At the r2SCAN+rVV10 level, CoSi₂(111) (Si/Co/Si trilayer termination) + 8.2 I/nm² (adsorbed on the bare surface) (1.10 nm² supercell) (remark: from a provisional projection) shows an average Co-Si back-bond ICOHP before surface modification (bonds that stay intact, surface Co that receives 1 added I) of -2.06 eV and a final-state average ICOHP of the unbroken back bonds to Si of surface Co atoms having 1 added I neighbors of -1.93 eV. According to HSE06 on r2SCAN+rVV10 geometries, P21/c Hf₀.₅Zr₀.₅O₂ with 6.25% of the cations replaced by Er, charge-balanced by O vacancies at 1.56% site concentration (epitaxially strained to the (111) plane of the polar phase at +2% biaxial strain, in its own lowest-energy orientation, single Hf₁₅Zr₁₅Er₂O₆₃ SQS) (remark: not checked against measurements; 4f levels left out) has a computed band-gap energy (counting any defect levels) of 5.21 eV. At the r2SCAN level, the argon interstitial in titanium (Ti) [P6₃/mmc, no. 194] (most favorable site, Ar coordination: 6 Ti, reference state: Ar(g)) (remark: not checked against measurements) shows a dissolution energy neglecting zero-point vibrations of 6.12 eV and an E_sol (with ZPE) of 6.17 eV. At the TASK level, interstitial oxygen near the 4H-SiC(112̄0)/SiO₂ interface (within amorphous SiO₂, 0.8 Å off interface 1, attached to 2 Si in charge state q = +1, to 2 Si in charge state q = -2) (remark: one site in one model; one charge is only metastable; its rebonding leaves an atom further out short of a bond; the defect moves or rebonds away from this site; its depth differs with its charge; the same calculation in HSE06 missed its lab check) shows a (0/-1) charge transition level above the VBM of 4H-SiC of -0.16 eV. At the PBEsol level, the band of the O-H stretch of OH bonded to Ge (one mode per cell) at the reacting site after the step O-H* + HfCl4 → O-HfCl3* + HCl on Ge(100)-(2×1), with one OH and one H on each dimer, and every OH on the same side of the row (1.3 nm² cell) (remark: the product may have lower forms) shows an average length of the stretching bonds of 0.975 Å. At the PBEsol ΔSCF on r2SCAN geometries level, Pb on Zn's site in zinc-blende ZnSe [F-43m] (charge +2, atom: Zn with 4 Se at 2.42 to 2.53 Å, 4.1 Å from the defect) (remark: such values missed their lab check, which had only other elements) shows a change in zinc 2p binding energy from its perfect-crystal value of 0.67 eV. According to r2SCAN+rVV10, the band of the Si-O stretch of OH bonded to Hf and Si (one mode per cell) at the reacting site after the step O-H* + HfBr4 → O-HfBr3* + HBr on hydroxylated (101) face of α-cristobalite SiO₂ with 4.9 OH nm⁻² present as single silanols (1.6 nm² surface cell) (remark: not checked against measurements; the product may have lower forms; less sure, as it couples to atoms that were held) has an infrared intensity I_⊥ (per cell, field perpendicular to the surface plane) of 35 km/mol. According to r2SCAN, an In atom (bonded to 5 O; 3.28 Å from the defect) at an O vacancy holding one H (charge -1; as H on metal; the missing O was bonded to 3 In; nearest metals In at 1.7 Å, In at 1.7 Å, In at 2.2 Å, Zn at 3.1 Å and Zn at 3.3 Å) in low-density a-InGaZnO₄ model with ρ = 4.75 g·cm⁻³ (remark: not checked against measurements; a learned potential made the glass; it may ionize in a larger cell; metals trap two of the electrons, and in HSE06 such forms are almost never as stable as charge +1; without the cell's charged background, about 0.2 eV higher per unit of positive charge; with the core hole its sign may differ) has an In 1s XPS binding energy shift (initial-state approximation) referenced to the mean of all In sites in the defect-free film of -0.03 eV and an In 1s binding energy shift in the initial-state approximation, relative to the same atom without the defect of -0.26 eV.